## Au₃InSbBi in P2₁/m, (010) surface, 6.1 Å thick layer
AM05 results
theoretical band gap: 0.00 eV

## Cr₂Rh₂C (chromium rhodium carbide) in R3̄m, (101̄1) surface, 4.7 Å thick layer
DFT (PBEsol) results
theoretical band gap: 0.00 eV

## Ga₃In₂N₃As₂ in Cm, (010) surface, 5.4 Å thick layer
r2SCAN meta-GGA results
theoretical band gap: 0.99 eV

## YAsSe in Pnma
WC results
theoretical band gap: 0.00 eV

## Sr₃SiCl₂ in Immm, (010) surface, 13.2 Å thick layer
DFT-LDA results
theoretical band gap: 0.21 eV

## TiVIn intermetallic in I4mm
HSE06 hybrid DFT results
theoretical band gap: 0.00 eV

## PdGaAl intermetallic in I4mm, (100) surface, 10.0 Å thick layer
DFT (PBEsol) results
theoretical band gap: 0.00 eV

## Li4Bi4SeS3 in Cm
HSE06 hybrid DFT results
theoretical band gap: 0.00 eV

## CuSn₂ intermetallic in Fm3̄m
HSEsol results
theoretical band gap: 0.00 eV

## Sn3PbO8 in Pm
sX-LDA results
theoretical band gap: 1.64 eV

## GaAl₂Cd₃As₃Se₃ in Cm
DFT (PBEsol) results
theoretical band gap: 0.77 eV

## PrSF in P4/nmm, (100) surface, 3.9 Å thick layer
DFT (PBEsol) results
theoretical band gap: 0.00 eV
measured: bulk PrSF (tetragonal, PbFCl type, P4/nmm): optical gap = 2.6 eV (diffuse reflectance)

## Te₂As₂S in R3̄m, 2D sheet, 1 layer thick
r²SCAN+D3(BJ) results
theoretical band gap: 1.13 eV

## CsCl-type YAl, (110) surface, 7.6 Å thick layer
DFT (PBEsol) results
theoretical band gap: 0.00 eV

## SnBi2PbO6 in R3
DFT (PBEsol) results
theoretical band gap: 1.99 eV

## Sn₂Be₂PAs₃ in C2
N12-SX results
theoretical band gap: 1.41 eV

## TiBaP₂O₈ in P3̄
HSE06 hybrid DFT results
theoretical band gap: 4.54 eV
measured: TiBaP2O8 (phase not stated): band gap = 3.8 eV (298 K)

## AlN (aluminum nitride) in P6̄m2
GW (G0W0 from r²SCAN) results
theoretical band gap: 3.47 eV
measured: AlN (phase not stated): band gap = 5.9 eV (298 K, listed as indirect)

## AsSb₃P₂ in Cm
HSE06+D3(BJ) results
theoretical band gap: 0.53 eV

## V₇W₆ intermetallic in R3̄m, (101̄1) surface, 12.6 Å thick layer
SG4 results
theoretical band gap: 0.00 eV

## Zn₂Al₃GaSe₈ (zinc aluminum gallium selenide) in R3̄m
GW (G0W0 from HSE06) results
theoretical band gap: 1.86 eV

## SrMgZnF₆ (strontium magnesium zinc fluoride) in P312
HSE06 hybrid DFT results
theoretical band gap: 7.76 eV

## Hf4C3 in R-3m, (11-20) surface, 8.2 Å film
DFT-LDA results
theoretical band gap: 0.00 eV

## SrBa₅S₃I₆ in Cm
HSE06+D3 results
theoretical band gap: 3.76 eV